crystal	symmetry	system	method	result
Cu2Ga2SeTe3	Fmm2, orthorhombic	-	r²SCAN	volume per atom 25.9 Å³ per atom
calcite-type InBO3	-	uniaxially strained by -1% along [1-100]	PET-OMat-S (machine-learned potential)	strain energy 0.738 meV per atom; uniaxial stress (+ tensile, − compressive) -2.118 GPa
CsRbH2Cl4	I422, tetragonal	-	LDA	electron effective mass m* 0.42 mₑ
Fe6Cu3PdNi2	P4/mmm	-1.5% biaxial strain in the (001) plane	PET-OMat-S (machine-learned potential)	volume per atom 11.8 Å³ per atom